Q: What does rev-vdW-DF2 give for SiH3CH3 adsorbed on Si-terminated Mo3Si(110) precovered with 8.9 Cl per nm² (1.35 nm² cell)?
A: The d(C–H) in the adsorbate is 1.10 angstrom, the d(C–Si) in the adsorbate is 1.88 angstrom and the d(Si–H) in the adsorbate is 1.49 angstrom.

Q: What does r²SCAN with semicore states give for a Zn atom (bonded to 4 O at 1.86 to 2.12 Å) in In-Ga-Zn oxide (amorphous, 1:1:4 metal atomic ratio) (defect-free quenched configuration #6) (remark: such values missed their lab check; a learned potential made the glass)?
A: The C_Q(⁶⁷Zn) is -27.9 MHz.

Task: estimate the RPBE result for an ordered alloy with Te on 1 of 16 Cu sites in Cu (Fm-3m) (neutral Cu15Te cell of symmetry Im-3m, in tension along [110], other stresses relaxed).
Answer: true tensile stress σ at ε = 10% 2.92 GPa

Task: estimate the r2SCAN result for an O atom (bonded to 2 Ga and 1 Zn; 3.50 Å from the defect) at an O vacancy with one H 2.2 Å away (charge -1; as H on metal; the missing O was bonded to 1 Ga and 3 Zn; the metals nearest to the vacant site are Zn at 1.5 Å, Zn at 1.9 Å, Zn at 2.1 Å, Ga at 2.3 Å and Ga at 3.4 Å) in amorphous Ga-Zn-O with Ga:Zn = 1:1 (remark: such values missed their lab check; a learned potential made the glass; the structure isn't a minimum in HSE06; metals trap two of the electrons).
Answer: NQCC C_Q for ¹⁷O 5.85 MHz and quadrupole asymmetry parameter η 0.68

Task: estimate the transition-state theory on PBEsol with r²SCAN+rVV10's prefactor result for a single W atom adsorbed at the B step edge (triangular microfacet) of Mg(0001) (remark: the same calculation in r2SCAN+rVV10 missed its lab check on barriers; the adatom is metastable, as it's lower once it enters or rearranges the surface; functionals disagree on its spin; the prefactor is assumed, and may be tenfold off).
Answer: hopping rate per path along the step edge, at its foot, at 25 °C 2.4e+10 s⁻¹ and hopping rate per path along the step edge, at its foot, at 100 °C 5.2e+10 s⁻¹

Task: estimate the LAK ΔSCF on r²SCAN geometries result for a Zn atom (neighbours O at 1.98, 1.98, 2.00 and 2.04 Å; nearest metal In at 3.10 Å; 2.34 Å from the defect) at interstitial H (charge +1; as a hydroxyl; nearest metals Zn at 2.3 Å, Zn at 2.3 Å, In at 2.5 Å, In at 2.6 Å and In at 2.7 Å) in amorphous In-Zn-O with In:Zn = 5:1 (remark: not checked against measurements; a learned potential made the glass; without the cell's charged background, about 0.2 eV higher per unit of positive charge).
Answer: ΔBE(Zn 2p) relative to the Zn mean in the defect-free film 0.49 eV

Task: estimate the r²SCAN with semicore states result for an O atom (bonded to 2 In and 1 Ga at 1.87 to 2.13 Å) in amorphous In-Ga oxide (In:Ga = 1:1) (defect-free, quenched sample 7) (remark: such values missed their lab check; a learned potential made the glass).
Answer: NQCC C_Q for ¹⁷O 4.34 MHz

Task: estimate the HSE06 + one-dimensional multiphonon theory result for Cl on O's site in monoclinic ZrO2 (P21/c) (on the O site with 3 Zr neighbours at a mean 2.09 Å, net spin 1 μB at charge +2 and 0 μB at charge +1) (remark: one charge is never the lowest (negative U); the host also self-traps holes; from an extrapolated curve; such values missed their lab check badly, and real capture can be far faster).
Answer: hole trapping cross-section at 300 K, direct multiphonon mechanism, trap charge +1 before capture 1.4e-18 cm², hole trapping cross-section at 150 K, direct multiphonon mechanism, trap charge +1 before capture 2.4e-20 cm², hole trapping cross-section at 450 K, direct multiphonon mechanism, trap charge +1 before capture 9.7e-18 cm², C_p (300 K, direct multiphonon capture, defect charge q = +1 before capture) 9.1e-12 cm³/s and E_a(σ_p) near 300 K, q = +1 before capture 0.14 eV

Task: estimate the harmonic transition-state theory on optB88-vdW//rev-vdW-DF2 result for the splitting of Al(C₂H₅)₃* into Al(C₂H₅)₂* and C₂H₅* on the aluminum-terminated (110) face of Al₃Ta already carrying 17.9 adsorbed tantalum atoms per square nanometer (periodic surface cell of 1.4 square nanometres) (remark: the same calculation in rev-vdW-DF2 missed its lab check on clean surfaces' barriers; no saddle, as the path falls straight to the products; may be too fast, as any rise to the separated fragments isn't counted).
Answer: log10 of the reactive sticking probability at 300 °C 0.0

Q: What does LC-ωPBE-D3(BJ)/SMD//B3LYP-D4 give for the aqueous cleavage of the Si-Ge bond of SiH2-Ge on an edge of a ten-atom cage cut from silicon and capped with H, as on a (100) face, with Si elsewhere (a cluster model of SiGe) by water (pure water, 3 explicit water molecules added, direct reaction, no adduct formed) (remark: this method missed its lab check; ωB97M-V's barriers for Ge and SiGe are far above those from measured etch rates)?
A: The Gibbs free energy barrier at 25 °C (largest rise from the reactants or any preceding minimum) is 111.5 kJ mol⁻¹ and the log10 of the per-bond transition state theory rate in s⁻¹ at 25 °C in pure H2O is -6.7.

Q: What does r2SCAN give for an O atom (bonded to 1 Ga and 3 Zn; 2.94 Å from the defect) at an O vacancy holding two H (charge +2; as one H on metal and a hydroxyl; the missing O was bonded to 1 Ga and 3 Zn; nearest metals Zn at 1.7 Å, Zn at 2.0 Å, Zn at 2.9 Å, Ga at 3.0 Å and Zn at 3.1 Å) in amorphous Ga-Zn-O with Ga:Zn = 1:2 (remark: such values missed their lab check; a learned potential made the glass; includes a lasting rearrangement of the glass)?
A: The NQCC C_Q for ¹⁷O is 4.51 MHz and the quadrupole asymmetry parameter η is 0.37.

Q: What does r²SCAN+rVV10 give for the band of the antisymmetric Si-Cl stretch of Cl bonded to Hf and Si (mixed with the antisymmetric Hf-O stretch of O bonded to three Hf and Si; antisymmetric Hf-O stretch of OH bonded to two Hf; one mode per cell) at the reacting site after the step O-H* + SiCl4 → O-SiCl3* + HCl on hydroxylated monoclinic HfO₂(1̄11) with terminal and bridging OH densities of 2.3 and 2.3 nm⁻² respectively (slab model with a cell area of 1.3 nm²) (remark: the product may have lower forms)?
A: The avg. bond length (stretching bonds) is 2.177 angstrom and the Cartesian force constant of the bonded pair projected onto the bond axis is 6.0 eV/Å².

Task: estimate the LAK ΔSCF on r²SCAN geometries result for a Ga atom (neighbours O at 1.82, 1.84 and 1.88 Å; H at 1.59 Å; nearest metal Ga at 2.87 Å; 1.59 Å from the defect) at an O vacancy holding two H (charge +2; as one H on metal and a hydroxyl; the missing O was bonded to 3 Ga; nearest metals Ga at 1.8 Å, Ga at 2.1 Å, Ga at 2.1 Å, Ga at 3.1 Å and Ga at 3.6 Å) in amorphous In-Ga-O with In:Ga = 1:5 (remark: not checked against measurements; a learned potential made the glass; without the cell's charged background, about 0.2 eV higher per unit of positive charge).
Answer: ΔBE(Ga 2p) relative to the Ga mean in the defect-free film -0.04 eV

Task: estimate the optB88-vdW//rev-vdW-DF2 result for the reaction Mo((CH3)3CN)2(N(CH3)2)* → Mo((CH3)3CN)(N(CH3)2)* + (CH3)3CN* on Mo/Si-terminated tetragonal MoSi2(110) (remark: this method puts whole depositions too far uphill).
Answer: reaction energy at infinite separation of the adsorbed species -0.77 eV

Task: estimate the RPBE//r²SCAN+rVV10 result for the reaction N2H4 → NHNH2* + H* (dissociative adsorption) on bare Ge(100)-p(2×2), buckled-dimer reconstruction (1.28 nm² simulation cell) (remark: not checked against measurements).
Answer: reactant adsorption energy (negative if bound) -0.63 eV, reaction energy ΔE, separated reactants → product -0.16 eV and ΔE_rxn from the separated reactants to the product, at the most favourable site found -0.43 eV

Task: estimate the LAK on r²SCAN geometries result for an O atom (bonded to 2 In and 2 Zn; 3.48 Å from the defect) at two interstitial H from a split H2 (charge 0; as one H on metal and a hydroxyl; the metals nearest to either H are Zn at 1.6 Å, Zn at 2.4 Å, Zn at 2.4 Å, Zn at 2.5 Å and In at 2.6 Å) in amorphous In-Zn-O with In:Zn = 1:2 (remark: such values missed their lab check; a learned potential made the glass).
Answer: NQCC C_Q for ¹⁷O 2.64 MHz

Q: What does r²SCAN+rVV10 give for polar orthorhombic (Pca21) Hf0.75Zr0.25O2 with Ba on 6.25% of the cation sites and compensating vacancies on 3.12% of the O sites (stress-free, one quasi-random Hf23Zr7Ba2O62 cell)?
A: The crystal volume per cation-sublattice site is 33.94 Å³ and the average polar anion displacement relative to the fluorite structure is 0.296 angstrom.

Task: estimate the PBEsol result for the band of the rock of CH3 bonded to Si (mixed with the rock of CH3 bonded to Mo and Si; the lower in wavenumber of 2 such; one mode per cell) at the reacting site after the step SiMe3(NMe2) → SiMe3* + NMe2* on bare Mo(110) (1.1 nm² cell) (remark: such values missed their lab check in r2SCAN+rVV10; the product may have lower forms).
Answer: ν̃_harm 700 cm⁻¹

Q: What does rev-vdW-DF2 give for a Fe monomer on bare GaN(101̄0) (remark: the same calculation in r2SCAN+rVV10 missed its lab check on barriers; the adatom is metastable, as it's lower once it enters or rearranges the surface)?
A: The lowest-barrier direction's hop activation energy is 0.288 eV and the surface migration energy by the hopping mechanism, second easiest direction is 1.312 eV.

Q: What does HSE06 on r²SCAN geometries give for an O atom (neighbours Ga at 1.90 Å (which has 4 O), In at 2.28 Å (5 O), In at 2.34 Å (6 O), In at 2.35 Å (5 O); 2.48 Å from the defect) at an O vacancy (charge 0; the missing O was bonded to 4 In; nearest metals In at 1.7 Å, In at 2.1 Å, In at 2.1 Å, In at 2.3 Å and Ga at 3.3 Å) in amorphous In-Ga-Zn oxide (In:Ga:Zn = 3:2:1) (remark: such values missed their lab check; a learned potential made the glass)?
A: The NQCC C_Q for ¹⁷O is -2.03 MHz and the quadrupole asymmetry parameter η is 0.26.

Task: estimate the HSE06 result for B on Ga's site next to O on As's site in zinc-blende GaAs (F-43m) (charge 0, spin 1/2, about C3v symmetry, nucleus: Ga with 4 As at 2.44 to 2.49 Å, 3.9 Å from the atom with the most spin, mean of 6 alike) (remark: this charge is never the stable one; the isotropic part lacks core polarization).
Answer: Fermi contact term for ⁶⁹Ga 48.5 MHz and axial hyperfine coupling constant b of ⁶⁹Ga (with A∥ = a + 2b) 1.51 MHz

Task: estimate the r²SCAN ΔSCF on r²SCAN+rVV10 geometries result for a C atom (in C6H17HfN3; bonded to 2 H and N, and to N of the surface) of reacted Hf(NMe2)4 (split into C6H17HfN3 (on N and Si), H (on N) and C2H6N (on Si)) on bare β-Si3N4(10-10) (coverage 0.76 per nm²) (remark: not checked against measurements; other products may be lower).
Answer: C 1s binding-energy shift relative to gas-phase Hf(NMe2)4 (C bonded to 3 H and N), averaged over 8 atoms of this kind 1.42 eV, initial state contribution to the C 1s XPS shift relative to C bonded to 3 H and N in Hf(NMe2)4 vapour, mean of 8 such atoms 2.94 eV and ΔBE_final(C 1s) vs. gas-phase TDMAHf, C with 3 H and N neighbours, mean over 8 such atoms -1.52 eV

Q: What does G0W0@ωB97X-D3(BJ)//ωB97X-D3(BJ) give for gaseous Cu(OH)(Me-amd) (name: (N,N'-dimethylacetamidinato)(hydroxo)copper) (remark: not checked against measurements)?
A: The binding energy of occupied level 31, counted from the highest, with levels of like energy grouped is 17.5 eV, the binding energy of occupied level 32, counted from the highest, with levels of like energy grouped is 21.3 eV, the binding energy of occupied level 33, counted from the highest, with levels of like energy grouped is 23.2 eV, the binding energy of occupied level 34, counted from the highest, with levels of like energy grouped is 24.0 eV, the binding energy of occupied level 35, counted from the highest, with levels of like energy grouped is 26.7 eV and the binding energy of occupied level 36, counted from the highest, with levels of like energy grouped is 28.9 eV.

Q: What does LAK on r²SCAN geometries give for an O atom (bonded to 3 In and 1 Zn at 1.92 to 2.29 Å) in amorphous In-Zn-O with In:Zn = 2:1 (defect-free quenched configuration #4) (remark: such values missed their lab check; a learned potential made the glass)?
A: The NQCC C_Q for ¹⁷O is 3.29 MHz.

Q: What does HSE06 on r²SCAN+rVV10 geometries give for gallium-doped ZrO₂ in the polar Pca2_1 phase, Ga on 6.25% of cation sites with compensating V_O on 1.56% of O sites ((001) layer under equibiaxial strain of -3%, one Zr₃₀Ga₂O₆₃ special quasi-random cell, domain-wall-free switching through Pbcm with oxygen displaced across the cation layers) (remark: not checked against measurements)?
A: The ferroelectric switching barrier is 114.6 meV per formula unit.

Q: What does LAK on r²SCAN geometries give for an O atom (bonded to 2 In and 1 Zn; to 2 In and 2 Zn without the defect; 2.90 Å from the defect) at an O vacancy holding one H (charge +1; as H on metal; the missing O was bonded to 1 In, 1 Ga and 1 Zn; nearest metals Ga at 1.7 Å, Zn at 1.8 Å, In at 2.3 Å, Zn at 3.4 Å and In at 3.5 Å) in In-Ga-Zn oxide (amorphous, 5:1:3 metal atomic ratio) (remark: such values missed their lab check; a learned potential made the glass)?
A: The NQCC C_Q for ¹⁷O is 4.79 MHz.

Task: estimate the PBE0-D3(BJ)/SMD//B3LYP-D4 with no outer waters result for the aqueous conversion of [Hg(C2H7NO)(OH)]⁺ (distorted T-shaped, singlet, ligand bound by 1 alcohol OH and 1 amine N, protonated at coordinated alcohol O) to [Hg(C2H7NO)(OH)(H2O)]⁺ (T-shaped, singlet, ligand bound by 1 amine N, protonated at alcohol O) (balanced by liquid water; ligand, in any protonation state: ethanolamine) (remark: not checked against measurements).
Answer: standard Gibbs energy change at 25 °C 11.1 kJ mol⁻¹

Task: estimate the HSE06 result for the As–Cl complex (AsSi–ClC) in 4H-carborundum (4H polytype, charge +1, spin 1/2, on the hexagonal site of C and the hexagonal site of Si, about Cs symmetry, nucleus: Cl with 3 Si at 2.20 to 2.45 Å, part of the defect, 2.45 Å from the atom with the most spin) (remark: the isotropic part lacks core polarization; in a test radical the isotropic part was over 25% off the all-electron value).
Answer: isotropic part of the ³⁵Cl hyperfine interaction 71.7 MHz and axial part b of the chlorine-35 hyperfine interaction (where A∥ = a + 2b) 2.15 MHz

Q: What does HSE06 give for interstitial hydrogen in amorphous indium magnesium zinc oxide (In:Mg:Zn = 3:1:2) (average over 3 sites with 2 In around the site) (remark: a learned potential made the glass; not checked against measurements; in r2SCAN it would probably ionise first at some sites)?
A: The min. hopping barrier (single hop), H moving among metals, charge state -1 is 0.92 eV.

Task: estimate the r²SCAN on HSE06 geometries result for Rh substituting for Al (RhAl) in alpha-aluminum(III) oxide (+2 charge state, S = 1, near-C1 symmetry).
Answer: combined contribution of all aluminum atoms to the net spin magnetisation 0.02 electrons, combined contribution of all oxygen atoms to the net spin magnetisation 0.93 electrons and combined contribution of all rhodium atoms to the net spin magnetisation 1.05 electrons

Task: estimate the ωB97M-V/SMD//B3LYP-D4 result for Si-O bond rupture in the Si(CH₂OH)(OH)₂-OSiH₃ model cluster by acid hydrolysis with H₃O⁺(aq), representing a low-k film or a silane monolayer (plus 3 explicit H2O, etchant conc. 1 M, proceeding associatively) (remark: this method missed its lab check; probably too high, as the hydronium must stay beside the bond).
Answer: gas-phase electronic term ΔE‡_gas of the Gibbs energy of activation at 25 °C -63.7 kJ mol⁻¹, implicit solvation term in ΔG‡ (25 °C) 70.0 kJ mol⁻¹, contribution of the zero-point energy change to the free energy of activation at 25 °C 13.8 kJ mol⁻¹, thermal enthalpy term ΔH‡_therm of the Gibbs energy of activation at 25 °C -4.6 kJ mol⁻¹ and entropic contribution (−TΔS‡) to the Gibbs free energy of activation at 25 °C 64.3 kJ mol⁻¹

Q: What does r²SCAN+rVV10 give for an isolated Nb adatom at the A step of stepped Pd(111) (square microfacet) (remark: this method missed its lab check on metal adatoms; the adatom is metastable, as it's lower once it enters or rearranges the surface; the slab's magnetism may be an artefact)?
A: The atomic adsorption energy at the ascending step edge, relative to the free atom (negative if bound) is -7.485 eV.